formula & functional & remark & H(products) − H(reactants) at 298 K [kJ mol⁻¹] \\
\hline
insertion reaction CrO$_2$Cl$_2$ + SiF$_2$ → CrO$_2$(SiClF$_2$)Cl in the gas phase & PW6B95-D3(BJ)//ωB97X-D3(BJ) & the same calculation in ωB97M-V missed its lab check on transition metals' reaction enthalpies; a species has a lower, rearranged form & -173.7 \\